First-principles data

[HSE06 ΔSCF on r2SCAN geometries] a-InGaZnO₄, Ga atom (neighbours O at 1.84, 1.85 and 1.87 Å; H at 1.69 Å; nearest metal Ga at 2.97 Å; 1.69 Å from the defect) at interstitial H (charge -1; as H on metal; nearest metals Ga at 1.7 Å, Zn at 1.7 Å, Ga at 3.0 Å, In at 3.3 Å and Ga at 3.4 Å) (remark: not checked against measurements; a learned potential made the glass; the structure isn't a minimum in HSE06; usually not the lowest form at this charge; without the cell's charged background, about 0.2 eV higher per unit of positive charge): core-level Ga 2p binding-energy shift (relative to its element's mean in the defect-free film) = -0.23 eV